First-principles data

Within DD-RSH-CAM, an As dopant on a La site in C-type La2O3 (on the 8a site with 6 O neighbours at a mean 2.45 Å) is found to have a distance from the As atom to its nearest neighbour, O (charge +2) of 1.67 Å, a displacement of the As atom from the lattice site (charge +2) of 0.73 Å, a distance from the As atom to its nearest neighbour, O (charge 0) of 1.78 Å and a displacement of the As atom from the lattice site (charge 0) of 0.65 Å.